First-principles data

In2Ga3BAs6 in Pm | HSE06 (remark: doubtful: it includes the strain energy of another functional's geometry) | energy of mixing ΔE_mix (reference states: In5BAs6 and Ga5BAs6, both in space group Pm): 18.35 meV/atom